Calculated properties

| Crystal | Case | Method | Remark | Core-level Ga 2p3/2 binding energy (from the vacuum level of the adsorbate-free surface, calibrated to one measured line) [eV] |
|---|---|---|---|---|
| amorphous InGaZnO4 with 6.9 OH per nm² | surface Ga atom (bonded to 3 O, and to F of the adsorbate; 1.5 Å below the adsorbate-free surface's top heavy atom) beside reacted NF3 (split into FNO (with O from the slab, with no bond to the surface), F (on Ga and Zn) and F (on Ga)), coverage 0.86 per nm² | r2SCAN ΔSCF on r2SCAN+rVV10 geometries | its lab check passed, but had no case like this; one small patch, and a learned potential made the glass; the surface is metastable, as it has a lower form; its calibration, in a metal, may not carry over; other products may be lower | 1122.49 |